Formula	Space group	Case	Functional	Enthalpy of formation [eV per atom]	lab value
Sc$_8$Ti$_9$RhB$_{36}$	R$\bar{3}$m	-	DFT-PBEsol	-0.97	-
ScPd2Ga	Fm-3m	-	DFT-r2SCAN	-0.88	-
KCu2Se2	I4/mmm	-	DFT-r2SCAN	-0.65	-
Ba$_2$PdGe$_3$	Fmmm	-	DFT-PBEsol	-0.69	-
PbZr$_7$O$_8$Se$_8$	R3	treated as non-magnetic	r²SCANh	-2.39	-
Y$_2$InAl$_2$	P4/mbm	-	r²SCAN+rVV10	-0.56	-
Rb$_3$Ta(O$_2$)$_4$	I$\bar{4}$2m	-	DFT-r2SCAN	-1.56	-
Sr2IrO5	Pnma	-	r²SCAN+rVV10	-2.12	-
Rb$_2$Zn$_5$As$_4$	Cmcm	-	DFT-r2SCAN	-0.44	-
LaFe(BO$_3$)$_2$	R$\bar{3}$	-	r²SCAN+U	-2.79	-
1T-PtTe$_2$	-	-	r²SCAN+D4	-0.43	formation enthalpy = -14 kcal/mol (298 K)
Tm2AlC	P63/mmc	-	DFT-r2SCAN	-0.42	-